1. Ca2SnO4 (Pnma): GW (G₀W₀@r2SCAN) computed band gap 4.61 eV [measured: Ca2SnO4 (Pbam): band gap 5.05 eV]